Cu (space group Fm-3m), ordered alloy with Hf on 1 of 16 Cu sites, neutral Cu15Hf cell of symmetry Im-3m, in tension along [110], other stresses relaxed
functional: DFT-PBEsol
remark: not checked against measurements; earlier instabilities weren't tested
ideal tensile strength (first maximum of the true stress): 4.04 GPa
critical engineering strain ε_c at peak tensile stress: 6.2 %
solute-induced relative change in the host's ideal strength in tension: -28.7 %